First-principles data

[PBE] HfZr3S8 (space group P-4m2): volume = 20.8 Å³ per atom